Simulation summary

Calculations on NbSe4 (P-1) with r2SCAN+rVV10 yield a bulk modulus B of 25 GPa.
With r2SCAN+U, we obtain for MnMg2SbO6 (P1) an elastic shear modulus of 91 GPa and an elastic modulus of 230 GPa.
Calculations on Cd4Pt4K3 (I-43m) with DFT-r2SCAN yield a formation energy of -0.13 eV/atom.
Calculations on Rb2Te3 (Pnma) with strained cells' levels (r2SCAN, without spin-orbit coupling) yield a DP constant for holes of 0.8 eV.
With r2SCAN+rVV10, we obtain for In2GeTe4 (I-4) a formation energy of -0.22 eV/atom.
With DFT-r2SCAN, we obtain for BeCd4Te5(2 1 0) surface (I-4) a surface energy per unit area of 0.29 J m-2.
With r2SCANh, we obtain for ZnIn2SnO6 (Ibca) a cell volume per atom of 12.3 A^3/atom.
With an independent-particle absorption spectrum (r2SCAN, shifted to HSE06's gap), we obtain for GaBe2CuSe4 (I-42m) a calculated optical absorption edge minus bandgap of 0.10 eV.
Calculations on KLaSe2 (R-3m) (temperature: 300, mass of: K, mass: 204.4) with Boltzmann equation in r2SCAN, with K's mass set to 204.4 yield a relative coherence contribution to the lattice thermal conductivity at 300 K (BTE, r2SCAN, one element's mass changed) of 2.80 %, a 4-phonon to total scattering rate ratio τ_4ph⁻¹/τ_tot⁻¹ for heat-carrying modes with one element's mass rescaled (phonon BTE, r2SCAN, 300 K) of 12.1 %, a phonon MFP at 50% κL accumulation at 300 K from the r2SCAN BTE with the atomic mass of one element modified of 13.5 nm, a lattice thermal conductivity along the a axis at 300 K from the Boltzmann transport equation in r2SCAN with the atomic mass of one element changed of 2.33 W/mK, a phonon thermal conductivity along the b axis at T = 300 K from r²SCAN Boltzmann transport calculations with the mass of one atomic species modified of 2.33 W/mK and a c-axis lattice thermal conductivity at 300 K from the Boltzmann transport equation in r2SCAN with the atomic mass of one element altered of 1.36 W/mK.
With HSE06 without dispersion (on r2SCAN+rVV10's structures), we obtain for HfSe3 (P21/m) (scheme: MBD-FI, parts: layers) an exfoliation energy per unit area from dispersion-uncorrected HSE06 of -1.5 meV/Å^2.
With r2SCAN+rVV10, we obtain for Nb2SrKO6 (P4/mmm) a smallest principal value of ħω_p of 3.80 eV, a middle principal plasma frequency normalised by the highest of 0.97, a flat-surface absorptance averaged over the solar spectrum of 51 %, a daylight transmittance at a film thickness of 10 nm of 98 %, a plasmonic figure of merit −ε′/ε″ at 633 nm of 0.00 and a spectral reflectance at 633 nm of 2 %.
Calculations on SnCdCu2Te2S2 (C2) with r2SCAN+rVV10 yield a mass per unit volume of 5.62 g/cm3, a decomposition energy ΔEd (compound minus competing phases) of 36 meV per atom and a cohesive energy of the solid of 3.39 eV/atom.
With DFT-HSE06, we obtain for ScNa3Br6 (P-31c) a formation energy of -1.81 eV/atom.
Calculations on scheelite-type CaSeO4 with r2SCAN+rVV10 yield a formation energy of -1.88 eV/atom. As measured, CaSeO4 (phase not stated) has a formation enthalpy of -1.9171 eV/atom (298 K).
Calculations on CuGdO2 (R-3m) with DFT-r2SCAN yield a bulk modulus B of 123 GPa.
With DFT-HSE06, we obtain for Al2CaAs2O7 (R32) a total magnetic moment per atom of 0.00 μB/atom.
With DFT-r2SCAN, we obtain for VW2MnB4 (Imm2) a largest local moment of 2.46 Bohr magnetons, a magnetisation μ0M of 0.00 T, an abs((N_↑ − N_↓)/(N_↑ + N_↓)) at EF of 0.00 % and an energy advantage of parallel spin alignment over the best alternative arrangement of -16 meV per magnetic atom.
With r2SCAN+rVV10, with independent particles, we obtain for BiMg3Li4 (Im-3m) a film extinction coefficient at 193 nm of 1.62, a film n at 193 nm of 0.42 and an absorber thickness for OD = 3 at λ = 193 nm of 74 nm.
With r2SCAN+rVV10, we obtain for CdGeAsP (I212121) a total magnetic moment per atom of 0.00 μB/atom.
With DFT-r2SCAN, we obtain for Ta2MgN3(21-30) surface (P63/mcm) a surface energy per unit area of 2.54 J m-2.
Calculations on La2TeBr2 (R-3m) with r2SCAN+rVV10 yield an elastic shear modulus of 11 GPa and an elastic modulus of 29 GPa.
With r2SCAN+rVV10, we obtain for ZrMoN2 (P63/mmc) (temperature: 300, grain: 20) a proportion of heat-carrying phonon scattering due to four-phonon interactions in an r2SCAN BTE calculation at 300 K of 5.2 % and a phonon MFP at 50% of cumulative κL at 300 K from the Boltzmann transport equation with r2SCAN of 36.4 nm.
With r2SCAN+U, we obtain for NiMnSc2O6 (P21/c) an elastic shear modulus of 95 GPa and an elastic modulus of 246 GPa.
Calculations on Hf3GaN2 (P63/mmc) with DFT-r2SCAN yield a bulk modulus B of 197 GPa.